Computed values

At the r²SCAN level, YFeAl<sub>5</sub> (P4/mmm) shows an enthalpy of formation of -0.4 eV per atom.

According to HSE06+D3, ZnNiC<sub>8</sub>O<sub>8</sub>N<sub>12</sub>H<sub>20</sub>Cl<sub>4</sub> (P-1) (without spin polarization) has an enthalpy of formation of -0.7 eV per atom.